DFT results

Compound; System; Theory; Remark; Result
c-[C(CHCH)CH(O)CHCHCHCH]* + O* → c-[C(CHC)CH(O)CHCHCHCH]* + OH* on Ru(101̄5); -; harmonic transition-state theory on optB88-vdW//rev-vdW-DF2; the same calculation in rev-vdW-DF2 missed its lab check on barriers; "log10(kf/s⁻¹) at 200 °C, per site at unit coverages -0.7; log10(kf/s⁻¹) at 300 °C, per site at unit coverages 1.7; log10(kf/s⁻¹) at 400 °C, per site at unit coverages 3.4; log10 of the reverse rate coefficient in s⁻¹ per surface site at 300 °C, for unit coverages of the reacting species -1.9"
reaction AlH3(N(CH3)3)* → AlH3* + N(CH3)3* on Mo(110) precovered with 10.7 F per nm²; supercell area of 1.12 nm²; harmonic transition-state theory on optB88-vdW//rev-vdW-DF2; "the same calculation in rev-vdW-DF2 missed its lab check on clean surfaces' barriers; the layer rearranges into a higher form than its reference, and a lower one may exist; an adsorbed state may be short-lived; it may split as it lands; the layer has a lower arrangement that the search missed; the barrier may be too high, as the path starts above the reactants' lowest state; only an estimate, as no saddle converged; may be too fast, as any rise to the separated fragments isn't counted"; "log10(kf/s⁻¹) at 200 °C -4.8; log10(kf/s⁻¹) at 300 °C -1.6; log10(kf/s⁻¹) at 400 °C 0.6"